amorphous SiO2 surface with 4.1 OH groups per nm², band of the bend of CH bonded to two C and Hf (mixed with the C-C stretch of CH bonded to two C and Hf; the 4th highest in wavenumber of 6 such; 2 modes per cell) at the reacting site before the step O-H* + (O)2Hf(C5H5)(NMe2)* → (O)3Hf(C5H5)* + HNMe2 (earlier: HfCp(NMe2)3 binds at O-H and loses NMe2 as HNMe2, then the grafted group loses NMe2 as HNMe2 to another O-H), simulation cell of 1.5 nm² / rev-vdW-DF2 (remark: such values missed their lab check in r2SCAN+rVV10; one small patch, and a learned potential made the glass) / harmonic band position averaged over modes with intensities as weights 1005 cm⁻¹